First-principles data

[PBE] SnTi2CGe2 (No. 156), on the lattice of SnSi2CGe2: mean density of states in a window of roughly ±0.2 eV centred on EF = 0.586 states/eV per atom
[PBEsol] VFeC (P3m1), at 4 GPa: ΔV/V = -1.656 %
[PBEsol] Ga2InAsSb2 (No. 156): mass per unit volume = 5.552 g cm⁻³, mean nearest-neighbor separation = 2.618 Å, lattice parameter along the a axis = 4.316 Å, length of lattice vector c = 10.62 Å, avg. NN distance at the In site (4 neighbors) = 2.707 Å
[r2SCAN] Li2V3SeO8 (No. 166): maximum atom-resolved spin moment = 1.700 μB
[PET-OMat-S (machine-learned potential)] K2ReI6 (Fm-3m) (remark: not the ground state): K0 = 11 GPa
[PBE+D3(BJ)] In2GaTe2S2 (No. 6): volume = 28.3 Å³ per atom
[PBE] B2 CoFe (Pm-3m), at 5 GPa: magnetization M = 2.25 Bohr magnetons per atom [observed: CoFe (ordered CsCl type, Pm-3m) at ambient pressure: saturation moment per atom 2.5 μB (298 K, atomically ordered, approximate value)]
[GFN1-xTB (tight binding)] Ti4CN3 (No. 65), +0.8% biaxial strain in the (010) plane: strain energy = 1.864 meV atom⁻¹, average of the two in-plane principal stresses (tension taken as positive) = 3.101 GPa